Calculated properties

| Compound | Symmetry | Theory | Electronic density of states N(E_F) with SO coupling [per eV per atom] |
|---|---|---|---|
| As2 Ni7 Sb2 Ti1 | I4/mmm, #139 | r²SCAN | 0.39 |
| Sc6PtAg5 | Immm | r²SCAN | 0.67 |
| strontium platinum zinc boride SrPt3ZnB | P6/mmm, #191 | r²SCAN | 0.30 |
| Au2 Eu1 Ge1 Si1 | I4mm, #107 | r²SCAN | 0.60 |
| Zr12In3Bi | Pmmm | r²SCAN | 0.95 |
| yttrium tin antimonide Y2Sn3Sb | I4_1/amd, #141 | r²SCAN | 0.34 |
| Ba-Pd-Au compound Ba3Pd4Au4 | I-43m, #217 | r²SCAN | 0.16 |
| Cu-Ti-Sn compound Cu2TiSn | P6_3/mmc, #194 | r²SCAN | 0.32 |